compound	symmetry	case	experiment	functional	remark	result
(010)-oriented orthorhombic BCo2PW2 surface	No. 31	11.7 Å thick film	-	PBE	-	workfunction 4.9 eV
tetragonal Hf2O8TiZr	No. 121	neutral point defect Ti_{Hf}, 24-site supercell	-	HSE06	-	calculated largest energy gap near the Fermi level 4.805 eV; calculated occupied-unoccupied gap 4.805 eV
InGaAlAs3	P3m1	(11-20) surface, 6.2 Å film	-	PBEsol	-	E_surf 0.7 J/m2
(010)-oriented monoclinic ordered Cd0.5Zn0.5Se surface	No. 8	6.2 Å thick film	-	LDA	-	IP 6.0 eV
monoclinic Ca2Ir2O5S	No. 8	-	-	r2SCAN	-	electronic density of states near the Fermi level (within about 0.4 eV) 0.575 states/eV per atom; maximum spin magnetic moment on a single atom 0.000 μB
HfSn3S8	Cm	Sb substituting for Sn (site 3 of 3), 1 in 6	-	PBE	doubtful: it includes the strain energy of another functional's geometry	substitution energy E_sub 0.8 eV
YLuAl2O6	R32	-	-	SCAN	doubtful: the cell and its end members may not have kept one structure	energy of mixing ΔE_mix (reference states: YAlO3 and LuAlO3, both in space group R-3c) 3.796 meV/atom
tetragonal niobium tetratelluride (NbTe4)	No. 124	(110)-oriented surface, 14.0 Å thick film	-	PBEsol	-	workfunction 4.0 eV
MgCu4Sn	F-43m	neutral Sn vacancy, 24-atom cell	-	LDA	-	electronic density of states near the Fermi level (within about 0.4 eV) 0.333 states/eV per atom
tetragonal HfNbO4	No. 141	-	-	PBE	doubtful	electronic density of states near the Fermi level (within about 0.4 eV) 0.621 states/eV per atom
LiY3S3TeSe	P-6	-	-	LDA	-	V/N 34 Å³/atom
Al3Ni	Pm-3m	(111) surface, 8.9 Å film	-	r2SCAN+rVV10	-	workfunction 4.3 eV
monoclinic ordered Sn2.5Ge0.5C2	No. 8	neutral point defect v_{C} (site 4 of 4), 30-site supercell	-	LDA	-	electronic density of states near the Fermi level (within about 0.4 eV) 0.224 states/eV per atom
BaSrTi2O6	Amm2	neutral O interstitial, 30-atom cell, from the pure elements	-	AM05	doubtful: it includes the strain energy of another functional's geometry	defect formation enthalpy ΔHf 1.3 eV
tetragonal zinc germanate (Zn2GeO4)	No. 122	(110)-oriented surface, 12.6 Å thick film	-	PBEsol	-	EA 5.5 eV
(11-20)-oriented hexagonal AuCu surface	No. 187	4.3 Å thick film	-	PBE	doubtful	electronic density of states near the Fermi level (within about 0.2 eV) 0.247 states/eV per atom
monoclinic Ge3Ir4Ni2Pd2Si5	No. 6	-	-	r2SCAN	-	ΔEf -0.5 eV/atom
(001)-oriented orthorhombic BiZn surface	No. 61	8.2 Å thick film	-	r2SCAN	-	EA 4.0 eV
rhombohedral As3In4N	No. 160	-	-	PET-OMAD-S (machine-learned potential)	-	V/N 25 Å³/atom
(010)-oriented B19′ NiTi surface	-	6.0 Å thick film	-	r2SCAN+rVV10	-	electronic density of states near the Fermi level (within about 0.2 eV) 1.172 states/eV per atom
tetragonal Cl2CsI2K3	No. 139	-	-	PBEsol	doubtful	hole effective mass (harmonic mean over directions) 1.189 m₀
trigonal NbS4Se4W3	No. 156	neutral point defect v_{W} (site 3 of 3), 36-atom cell, μi = μi(pure element)	-	PBE+D3(BJ)	-	defect formation enthalpy ΔHf 5.3 eV
1T-HfS2	P-3m1	-	band gap 2.0 eV (indirect)	HSE06@PBE	-	calculated energy band gap 1.9 eV
InGaTe2	P-6m2	Fe substituting for Ga, 1 in 8	-	MACE-MPA-0+D3(BJ) (machine-learned potential)	-	substitution energy E_sub 1.6 eV